Calculated properties

compound & symmetry & method & result \\
\hline
Li2PtSb & No. 216 & r2SCAN+rVV10 & shear modulus G 36 GPa; Young's modulus 95 GPa \\
Zr2AlN & No. 194 & r2SCAN meta-GGA & formation enthalpy -1.20 eV atom⁻¹ \\